DFT results

At the r2SCAN level, the aluminum dopant replacing silicon at site 4 of atomic plane 2 (coordinated by 4 Si) at the interface between silicon and amorphous Pt0.50Si0.50, sample 2 shows a volume added by the dopant of -2.77 Å³, an energy left once the dopant is taken out of -0.042 eV and a volume change left once the dopant is taken out, in size of 1.4 Å³.
At the r2SCAN (our DFT code, free layers: 2, k points: 12, layers: 4) level, O adsorbed on monolayer Rh on Os(0001) under +1.6% strain shows a O adsorption energy at 1/4 ML of -2.00 eV and a change in work function at 1/4 ML of 0.92 eV.
According to r2SCAN (VASP, on a learned potential's structure, mesh: 2), the Si atom jump along Si(0)–Si(2+)–O (entry 20, d(Si–Si) = 2.36 Å, θ(Si–O–Si) = 139°) in Si(001)/SiO2 interface model A has a formation energy relative to the atom in crystalline Si of 4.71 eV.
According to r2SCAN (VASP, free layers: 2, k points: 12, layers: 4), the monolayer Ru/Re(0001) surface with adsorbed oxygen has a O adsorption energy at 1/4 ML of -3.14 eV and a change in work function at 1/4 ML of 0.52 eV.
At the a tunnelling model on HSE06+SOC level, sample 1 of silicon contacted by amorphous Co0.50Si0.50 with the Si atom at site 4 of plane 2 (adjacent to 2 Co and 3 Si) replaced by Ga shows a log10 of the contact resistivity in Ω cm² of -9.00.
At the HSE06 (CP2K, on relaxed structures, mesh: 1, spin orbit: False) level, Ge hopping along CH2(for O)-Si⁴⁺-CH2(for O) at a Si(110)/SiO2 interface, model D (around 6: Si-O-Si 127° and 123°) shows a migration barrier of 0.34 eV.
At the r2SCAN (our DFT code, on a learned potential's structure, mesh ang: 24) level, a Σ3(112) grain boundary in W with H at interstitial site 1 and substitutional Si at the loose site, in a 3-fold supercell shows a segregation energy per defect of -0.3 eV and a boundary energy of 0.63 J/m².
At the HSE06 level, Pb hopping along Si²⁺-S(for O)-Si³⁺ at a rough Si(001)/SiO2 interface (across 22: Si-O-Si 150°) shows an energy change in the hop of -0.970 eV.
According to r2SCAN (VASP, on a learned potential's structure, cutoff ev: 450, mesh ang: 32, semicore: True), a (10-11) grain boundary in Ru with O in hole 1 has a segregation energy per defect of -1.25 eV.
At the r2SCAN (our DFT code, four layers) level, O adsorbed on monolayer Al on Os/Pd(111) shows a O adsorption energy from 1/2 to 1 ML of -5.39 eV.
According to BEEF-vdW (VASP), O2 on Pt(111), bare has a O2 dissociation barrier of 0.00 eV, a O2 dissociative adsorption energy of -1.78 eV and a work function before O2 arrives of 5.91 eV.
At the ωB97M-V (PySCF) level, H3Si–Cl bond insertion by AlCl shows a reaction energy of -118.47 kJ/mol.
According to LDA (CP2K, unrelaxed, basis: double-ζ polarised, mesh ang: 28, reach ang: 12, transmission mesh ang: 220), a Σ = 19 (116) molybdenum grain boundary has a specific resistance of 0.851 fΩ m².
According to r2SCAN (VASP, free layers: 2, k points: 12, layers: 4, spin orbit: False), chemisorbed O on 1 ML of Ir on Pt-covered Pd(111) strained by +1.7% has a O adsorption energy at 1/4 ML of -2.52 eV and a upright O vibration at 1/4 ML of 424 cm⁻¹.
According to r2SCAN, a Σ17(410) grain boundary in Cu, second form has a boundary energy of 1.215 J/m² and an excess volume of 0.297 Å.
At the r2SCAN level, a Σ5(310) grain boundary in W with N in hole 1 shows a segregation energy per defect of -1.90 eV, a boundary energy of 0.47 J/m² and an excess volume of 0.434 Å.
At the r2SCAN (our DFT code, on a learned potential's structure, mesh ang: 32) level, a Σ9(221) grain boundary in Cu with C in hole 1 and C in hole 3 and O for its roomy atom shows a segregation energy per defect of -0.83 eV and a boundary energy of -1.19 J/m².
At the r2SCAN level, sample 2 of silicon contacted by amorphous Co0.50Si0.50 with the Si atom at site 1 of plane 1 (adjacent to 1 Co and 3 Si) replaced by P shows a volume added by the dopant of 0.102 Å³, an energy left once the dopant is taken out of -0.00022 eV and a volume change left once the dopant is taken out, in size of 0.096 Å³.
According to HSE06+SOC, As for Si in plane 2 (site 7, with 2 Ti and 4 Si as neighbours) at a contact of amorphous Ti0.50Si0.50 on Si, wide sample 1 has a segregation energy from the bulk of -0.61 eV and a shift of the electron barrier of -0.110 eV.
According to a tunnelling model on HSE06+SOC, sample 7 of silicon contacted by amorphous Ti0.50Si0.50 with the Si atom at site 2 of plane 2 (adjacent to 1 Ti and 4 Si) replaced by Ga has a log10 of the contact resistivity in Ω cm² of -8.72.
At the r2SCAN (VASP, on a learned potential's structure, cutoff ev: 450, mesh ang: 64) level, the C-doped Cu Σ5(310) GB (interstitial site 1) shows a segregation energy per defect of -0.68 eV and a boundary energy of 0.43 J/m².
According to r2SCAN, Ru (11-23) GB with S_i (site 2) + P_Ru (tight site) has an excess volume of 1.05 Å and a specific resistance of 1.008 fΩ m².
According to r2SCAN (VASP, on a learned potential's structure, mesh: 2, spin orbit: False), Ge hopping along Al(for Si⁰)-Si³⁺-O at a Si(110)/SiO2 interface, model E (entry 54: Si-Si 2.30 Å, Si-O-Si 146°) has a migration barrier of 4.06 eV.
According to r2SCAN, a-Ti0.50(Si,Ge)0.50/Si0.5Ge0.5 (wide contact sample 3, dopant: S on Ge, plane 5, site 8, NN: 1 Ge, 3 Si) has a volume added by the dopant of 2.62 Å³, an energy left once the dopant is taken out of 0.00054 eV and a volume change left once the dopant is taken out, in size of 0.17 Å³.